## TiAl2 (Pmmn), -1.5% biaxial strain in the (001) plane
r²SCAN results
computed bandgap energy: 0.00 eV

## Ni$_{2}$CoAlC (#123)
HSE results
computed bandgap energy: 0.00 eV

## MnK$_{2}$GeF$_{6}$ (#148), under biaxial strain of +2% in the (0001) plane, other dimensions fixed
GW (G0W0@HSE06) results
computed bandgap energy: 5.84 eV

## Cr$_{2}$OTeI$_{2}$ (#59), under 1 GPa pressure
GGA-PBEsol results
computed bandgap energy: 0.00 eV